First-principles data

[DFT (r2SCAN)] CaMnSb2 in P4/nmm (remark: not the ground state; doubtful: it includes the strain energy of another functional's geometry): heat of formation = -0.56 eV atom⁻¹